DFT results

r2SCAN gives NaLi₂N (space group R3̄m, rhombohedral) a total magnetic moment per atom of 0.00 Bohr magnetons per atom. r2SCAN gives FePtO₄ (space group Cmmm, orthorhombic) a total magnetic moment per atom of 0.00 Bohr magnetons per atom. r2SCAN gives GdMoGe (space group P4/nmm) a total magnetic moment per atom of 2.52 Bohr magnetons per atom. r2SCAN predicts that CsV2Se2F (space group P4/mmm) has a total magnetic moment per atom of 0.00 Bohr magnetons per atom. r2SCAN gives LiVH₃ (space group R3̄c, rhombohedral) a total magnetic moment per atom of 0.00 Bohr magnetons per atom. r2SCAN gives UNTe (space group P4/nmm, tetragonal) (remark: the magnetic order is undecided) a total magnetic moment per atom of 0.33 Bohr magnetons per atom. r²SCAN+U gives Mn₃GeO₅ (space group P3̄1m, trigonal) a total magnetic moment per atom of 0.00 Bohr magnetons per atom. r2SCAN predicts that SrNbF₇ (space group P2₁/m, monoclinic) has a total magnetic moment per atom of 0.00 Bohr magnetons per atom. r²SCAN+rVV10 gives CsPbSb (space group Imm2, orthorhombic) a total magnetic moment per atom of 0.00 Bohr magnetons per atom. PBE predicts that Cr₅Pt₄Ge (space group P4/m, tetragonal) has a total magnetic moment per atom of 0.00 Bohr magnetons per atom. r²SCAN+rVV10 predicts that TcCl₄ (space group Cmmm, orthorhombic) has a total magnetic moment per atom of 0.00 Bohr magnetons per atom. r2SCAN gives NaRhH₄ (space group Cmcm, orthorhombic) a total magnetic moment per atom of 0.00 Bohr magnetons per atom. PBEsol gives VBO₄ (space group I4̄, tetragonal) a total magnetic moment per atom of 0.00 Bohr magnetons per atom. PBE gives Al₈C₃N₄ (space group R3̄m, rhombohedral) a total magnetic moment per atom of 0.00 Bohr magnetons per atom. r²SCAN+D4 gives (PBrCl2)(PBr2Cl) (space group P1) a total magnetic moment per atom of 0.00 Bohr magnetons per atom. r2SCAN gives BaPtSn (space group P6₃/mmc, hexagonal) a total magnetic moment per atom of 0.00 Bohr magnetons per atom.